| Compound | Space group | Theory | Remark | Highest zone-center phonon [cm-1] |
|---|---|---|---|---|
| Fe5 Ni1 | C2/m, monoclinic | PBEsol | not the ground state; without LO-TO splitting | 307 |
| YPt2GaGe | P4/nmm | SevenNet-l3i5 (machine-learned potential) | doubtful: it relaxed to a cell whose proportions differ from the given one's by over 8%; without LO-TO splitting | 245 |
| Co1 Ga1 Mn1 Ru1 | F-43m, cubic | PET-OMat-S (machine-learned potential) | without LO-TO splitting | 242 |
| Ga1 Rh2 V1 | I4/mmm, tetragonal | MACE-MPA-0 (machine-learned potential) | without LO-TO splitting | 190 |
| S2 Sc2 Se1 | Immm, orthorhombic | PBEsol | without LO-TO splitting | 327 |
| Zr2InAl | I-4m2 | PET-OMat-S (machine-learned potential) | without LO-TO splitting | 259 |
| Cr1 I6 Li1 Rb2 | P-3m1, trigonal | PET-OMat-S (machine-learned potential) | without LO-TO splitting | 244 |
| Br5 In1 K4 | I4/m, tetragonal | PBEsol | without LO-TO splitting | 121 |
| B1 Ba1 Rh1 | P4/nmm, tetragonal | PBEsol | without LO-TO splitting | 527 |
| As1 Ba1 Pt2 | I-42d, tetragonal | PBEsol | without LO-TO splitting | 325 |
| Au3 V2 | P4/nmm, tetragonal | PBEsol | doubtful; without LO-TO splitting | 266 |
| Cl4 Mo1 O1 Tl1 | C2, monoclinic | rVV10 | without LO-TO splitting | 835 |
| V3WRu2 | Cmmm | PET-OMat-S (machine-learned potential) | without LO-TO splitting | 313 |
| In1 S6 Sb3 | Cmc2<sub>1</sub>, orthorhombic | PET-OMat-S+D3(BJ) (machine-learned potential) | without LO-TO splitting | 337 |
| Fe1 Nb1 Ni2 | I4/mmm, tetragonal | PBEsol | without LO-TO splitting | 253 |
| Bi1 Co1 Zr3 | P2<sub>1</sub>/m, monoclinic | MACE-MPA-0 (machine-learned potential) | without LO-TO splitting | 206 |
| Pt3Sn2 | Pnma | PET-OMat-S (machine-learned potential) | without LO-TO splitting | 213 |
| magnesium boron nitride | P6<sub>3</sub>/m, hexagonal | PET-OMat-S (machine-learned potential) | without LO-TO splitting | 990 |
| ScPb2BiO6 | P21/c | MACE-MPA-0 (machine-learned potential) | without LO-TO splitting | 625 |
| Cd2 Mg1 S4 Zn1 | R3m, rhombohedral | SevenNet-l3i5+D3(BJ) (machine-learned potential) | without LO-TO splitting | 375 |
| F4 Mg1 Mn1 | C2/c, monoclinic | PBEsol | without LO-TO splitting | 470 |
| Ca9 In4 | I4/m, tetragonal | PBEsol | without LO-TO splitting | 182 |
| InAl2P2Sb | P3m1 | SevenNet-0 (machine-learned potential) | without LO-TO splitting | 393 |
| Al1 Ga1 Te3 | Cc, monoclinic | PET-OMat-S (machine-learned potential) | without LO-TO splitting | 337 |